DFT results

TASK on r2SCAN geometries gives aluminum-doped 4H-SiC (P6_3mc) containing 3.0×10²¹ cm⁻³ of substitutional Al_C (6.25% of that sublattice) (neutral dopant in a periodic supercell, hexagonal site with 4 Si neighbors, undoped r2SCAN lattice parameters, 3m site symmetry, without SOC) (remark: not checked against measurements; another form is close in energy, and other methods may prefer it) a theoretical mean energy of the third-lowest majority-spin impurity band in the gap (above the valence band edge) of 2.17 eV, a theoretical bottom of the third-lowest majority-spin impurity band in the gap (above the valence band edge) of 1.24 eV, a theoretical top of the third-lowest majority-spin impurity band in the gap (above the valence band edge) of 2.91 eV, a filling of the third-lowest majority-spin impurity band in the gap of 77 %, a share on Al of the third-lowest majority-spin impurity band in the gap of 24 % and a share on Al's neighbors of the third-lowest majority-spin impurity band in the gap of 38 %.